{"compound": "rhombohedral Ga₃Mg₂Ni", "space_group": "R3̄m, no. 166", "method": "r2SCAN", "theoretical density [g cm⁻³]": 5.497, "average nearest-neighbor distance ⟨dNN⟩ [Å]": 2.640, "length of lattice vector a [Å]": 5.249, "lattice parameter c [Å]": 12.02, "average distance from the Ni site to its 6 nearest neighbors [Å]": 2.512}
{"compound": "Cu2FeAlO4", "space_group": "P-3m1", "system": "+1% biaxial strain in the (10-10) plane", "method": "PBEsol", "lattice parameter c [Å]": 11.49, "theoretical density [g cm⁻³]": 5.742, "average nearest-neighbor distance ⟨dNN⟩ [Å]": 1.872, "d_min(Fe–first shell) [Å]": 1.924, "longest Fe–X distance (X = first-shell neighbor) [Å]": 1.928, "out-of-plane strain normal to (101̄0) [%]": -1.051}
{"compound": "infinite-layer LaNiO₂", "system": "+2.4% axial strain along [001] at fixed cross-section", "method": "PBEsol+SOC", "density of states within about 0.2 eV of the Fermi energy [states/eV per atom]": 0.323, "max. atomic spin moment ms [μB]": 0.110, "magnitude of the largest atomic orbital magnetic moment [μB]": 0.021}
{"compound": "orthorhombic In₃S₄", "space_group": "Cmmm, no. 65", "method": "PBEsol", "lowest zone-center optical phonon frequency (negative if imaginary) [1/cm]": 52.40}
{"compound": "trigonal Hg₅MgTe₆", "space_group": "P3m1, no. 156", "system": "+1.5% [112̄0] uniaxial strain", "method": "PBEsol+D3(BJ)", "volume per atom [Å^3/atom]": 32.7}
{"compound": "trigonal Ge₃SSe₃Te₂", "space_group": "P3m1, no. 156", "method": "HSE06+D3(BJ)", "remark": "doubtful: it includes the strain energy of another functional's geometry", "heat of formation [eV per atom]": -0.09}
{"compound": "tetragonal AlAu₂GaY", "space_group": "P4/nmm, no. 129", "system": "biaxial ε∥ = -0.8%, (001) plane", "method": "r2SCAN", "length of lattice vector a [Å]": 4.244, "lattice parameter c [Å]": 10.75, "theoretical density [g cm⁻³]": 9.938, "average nearest-neighbor distance ⟨dNN⟩ [Å]": 2.661, "d_min(Y–first shell) [Å]": 3.216, "longest Y–X distance (X = first-shell neighbor) [Å]": 3.464}
{"compound": "Rb2K2HgP2", "space_group": "R-3m", "method": "BEEF-vdW", "directionally averaged hole effective mass (harmonic mean) [m0]": 2.013, "polycrystalline shear modulus in the Voigt-Reuss-Hill approximation [GPa]": 7.66, "VRH-averaged elastic modulus E [GPa]": 19.59, "elastic stiffness constant C11 [GPa]": 26.15, "elastic stiffness constant C12 [GPa]": 9.82}
{"compound": "ScPt5P", "space_group": "P4/mmm", "method": "MACE-MPA-0 (machine-learned potential)", "compression modulus [GPa]": 212}
{"compound": "monoclinic Ag₂Li₇Mg₅Ni₄", "space_group": "Cm, no. 8", "system": "biaxial ε∥ = -0.5%, (001) plane", "method": "r2SCAN", "longest Ni–X distance (X = first-shell neighbor) [Å]": 3.304, "out-of-plane strain normal to (001) [%]": 0.323}
{"compound": "AuInO2", "space_group": "R-3m", "method": "PBEsol", "heat of formation [eV per atom]": -1.04}
{"compound": "orthorhombic Ge₄Nb₃Ti₄", "space_group": "Immm, no. 71", "method": "SevenNet-l3i5 (machine-learned potential)", "volume per atom [Å^3/atom]": 17.1}
{"compound": "Ni3Te2", "space_group": "Cmcm", "method": "PET-OMat-S (machine-learned potential)", "heat of formation [eV per atom]": -0.12}
{"compound": "rhombohedral C₇Si₄Ti₃", "space_group": "R3m, no. 160", "method": "r2SCAN", "heat of formation [eV per atom]": -0.27}
{"compound": "monoclinic S₂Sb", "space_group": "C2/m, no. 12", "method": "MACE-MPA-0+D3(BJ) (machine-learned potential)", "volume per atom [Å^3/atom]": 22.9}
{"compound": "NiS2", "space_group": "P63mc", "system": "-3.6% uniaxial strain along [11-20]", "method": "r2SCAN-L", "density of states within about 0.2 eV of the Fermi energy [states/eV per atom]": 0.322}
{"compound": "tetragonal Cs₂F₅Mo", "space_group": "P4/mmm, no. 123", "method": "PBEsol", "net magnetic moment μ [μB per atom]": 0.00}
{"compound": "tetragonal ordered Sr₀.₅Ca₀.₅CdO₂", "space_group": "I4/mmm, no. 139", "method": "r2SCAN", "calculated electronic band gap [eV]": 0.00}
{"compound": "Ta2VW3", "space_group": "P4/mmm", "method": "PBEsol", "heat of formation [eV per atom]": -0.07}
{"compound": "monoclinic Al₂GeLi₂O₆", "space_group": "C2/m, no. 12", "method": "r2SCAN", "calculated direct gap Eg,dir [eV]": 5.865}
{"compound": "tetragonal C₂FeLu", "space_group": "P4/nmm, no. 129", "method": "PBEsol+SOC", "remark": "doubtful: the result may owe much to the strain of another method's geometry", "density of states within about 0.2 eV of the Fermi energy [states/eV per atom]": 0.560, "max. atomic spin moment ms [μB]": 1.592}
{"compound": "ZrRuCoGa", "space_group": "F-43m", "method": "optPBE-vdW", "calculated electronic band gap [eV]": 0.00}
{"compound": "trigonal ordered Na₀.₅Li₀.₅NbS₂", "space_group": "P3̄m1, no. 164", "method": "TM", "volume per atom [Å^3/atom]": 16.5}
{"compound": "Sn6Se5Te", "space_group": "P-3m1", "method": "PET-MAD-S 1.6 (machine-learned potential)", "heat of formation [eV per atom]": -0.39}